First-principles data

1. rhombohedral Zr2CN (R-3m), Hf_Zr center, site fraction 1/14: DFT-PBEsol density of states within about 0.4 eV of the Fermi level 0.254 states/eV per atom
2. beta-Sn3N4 (P63/m): DFT-PBEsol lattice constant a 8.831 Å, lattice constant c 3.434 Å, density 5.902 g/cm³, mean distance to the nearest neighbour 2.029 Å, shortest distance between two atoms 2.024 Å [experimental value: Sn3N4 (γ, spinel, Fd-3m): density 7.42 g/cm³]
3. AgCu2Sn (Cmcm), neutral Sn vacancy, 32-atom cell, from the pure elements: PET-MAD-S 1.6 (machine-learned potential) defect formation energy 1.22 eV
4. Cd2SSe (P3m1), neutral S vacancy (site 1 of 2), 32-atom cell: DFT-PBEsol mean outward shift of the defect site's first shell of neighbours -0.285 Å, largest shift of a host atom 0.762 Å